formula; system; method; Rh-O distance (breaking bond) [Å]; Rh-O Mayer bond order (breaking bond); H-O distance (breaking bond) [Å]; H-O Mayer bond order (breaking bond); Rh-O distance (forming bond) [Å]; Rh-O Mayer bond order (forming bond)
transition state of the gas-phase protolysis Rh(hfac)(CO)2 + CH3CH(CH3)OH → Rh(CH3CH(CH3)O)(CO)2 + Hhfac; "singlet path; Hhfac: hexafluoroacetylacetone (enol), hfac: hexafluoroacetylacetonate"; ωB97X-D3(BJ); 2.94; 0.03; 1.02; 0.76; 2.05; 0.38